r2SCAN+SOC predicts that a (110)-oriented surface of Au$_{4}$Al in I4/m (10.2-Å-thick slab) has an E$_{vac}$ − E$_{F}$ of 5.13 eV.
HSE06 predicts that a neutral Zn-site vacancy (V$_{Zn}$) in ordered Hg$_{0.75}$Zn$_{0.25}$S$_{0.5}$Se$_{0.5}$ in Cmm2 (supercell size: 32 atoms, reference: pure elements) (remark: doubtful: it includes the strain energy of another functional's geometry) has a formation enthalpy of 4.23 eV.
r2SCAN+SOC predicts that a (100)-oriented surface of ordered PbS$_{0.5}$Se$_{0.5}$ in P4/nmm (13.0-Å-thick slab) has a valence band maximum below the vacuum level of 4.70 eV.
PET-MAD-S 1.6 (machine-learned potential) gives AgAu3Hg4SeS3 in P1 a formation energy of -0.18 eV atom⁻¹.
vdW-DF2 gives a neutral Mo-on-V antisite (next to 2 S and 4 Se) in MoVS3Se in Pmm2 (24-atom cell) a DOS within ~0.4 eV of E$_{F}$ of 0.499 states/eV per atom.
optB88-vdW gives a Sb atom occupying a Te lattice site (Sb$_{Te}$) (next to 1 Ti and 2 Zr) in ordered Hf$_{0.25}$Zr$_{0.5}$Ti$_{0.25}$Te$_{2}$ in P2/m (sublattice concentration 1/16) a DOS within ~0.4 eV of E$_{F}$ of 0.361 states/eV per atom.
HSE06 gives V substituting for Zr (site 3 of 3) in Zr3TaWC5 in R3m (1 in 12) a DOS within ~0.4 eV of E$_{F}$ of 0.172 states/eV per atom.
PBEsol gives a slab model of the (0001) surface of Fe (thickness ≈ 8 Å, In substituted for the outermost Fe) an E$_{vac}$ − E$_{F}$ of 2.89 eV.
HSE06 gives an As atom occupying a S lattice site (As$_{S}$) in Ag$_{2}$CuSnS$_{4}$ in I$\bar{4}$ (6.25% As-doped) a DOS within ~0.4 eV of E$_{F}$ of 0.411 states/eV per atom.
r2SCAN gives the (11-20) surface of TlCdAsBr6 in P312 (3.5 Å film) a valence band maximum below the vacuum level of 6.67 eV.
r2SCAN predicts that Hf$_{2}$TaIr in P4/mmm has a DOS within ~0.4 eV of E$_{F}$ of 0.789 states/eV per atom.
MS1 gives the (010) surface of Ga3Al2P4Sb in Cm (7.9 Å film) (remark: doubtful: it includes the strain energy of another functional's geometry) a surface energy per unit area of 0.78 J/m2.
r2SCAN+SOC gives an Au atom occupying a Hg lattice site (Au$_{Hg}$) in HgZn$_{2}$Se$_{3}$ in Cc (sublattice concentration 1/6) (remark: doubtful: it includes the strain energy of another functional's geometry) a substitution energy E$_{sub}$ of 1.37 eV.
PBEsol predicts that Cu substituting for Au in BaAu in Pnma (1 in 16) has a substitution energy E$_{sub}$ of 1.40 eV.
PBEsol predicts that FePd$_{9}$Sn$_{2}$ in P4/mmm has a DOS within ~0.4 eV of E$_{F}$ of 0.651 states/eV per atom, a spin polarisation of the electronic states near the Fermi level of -14.94 % and a maximum local spin moment of 3.393 Bohr magnetons.
LDA gives Si substituting for As in In4NPAs2 in P-42m (1 in 8) a DOS within ~0.4 eV of E$_{F}$ of 0.215 states/eV per atom.
r2SCAN+rVV10 predicts that K$_{2}$AgCoH$_{6}$ in P$\bar{3}$m1 has a formation energy of -0.21 eV atom⁻¹.
r2SCAN gives a neutral Ti-site vacancy (V$_{Ti}$) in TiPbO$_{4}$ in I4$_{1}$md (24-atom simulation cell) (remark: doubtful: the cell's symmetry or starting geometry may have kept it from a lower structure) a net spin magnetisation per cell of 4 Bohr magnetons.
PBEsol gives a Hf atom occupying a La lattice site (Hf$_{La}$) (site 1 of 2) in LaAlGe in P6$_{3}$/mmc (sublattice concentration 1/12) a DOS within ~0.4 eV of E$_{F}$ of 0.394 states/eV per atom.
HISS+SOC predicts that IrInO4 in P2/c (remark: doubtful) has a computed band-gap energy of 1.75 eV.
r2SCAN predicts that a Sb atom occupying a Cu lattice site (Sb$_{Cu}$) in Heusler TiCu$_{2}$Al (sublattice concentration 1/16) has a cell length a of 6.050 Å, an avg. dopant–NN distance (8 neighbors) of 2.760 Å and a relative change in mean atomic volume of 3.354 %.
r2SCAN gives Ru$_{2}$PtCuAl$_{2}$ in Cmmm a cell length a of 4.187 Å, a cell length b of 12.65 Å and a length of lattice vector c of 3.006 Å.
PET-MAD-S 1.6 (machine-learned potential) predicts that Sc2Cu2Hf2AsS7 in P1 (close pair) has a pair interaction energy (negative = attractive) of -0.723 eV.
HSE06 predicts that a neutral Al vacancy (site 1 of 3) in Ba2Ag3ZnAl4 in P-4m2 (30-atom cell, from the pure elements) (remark: doubtful: it includes the strain energy of another functional's geometry) has a formation enthalpy of 0.77 eV.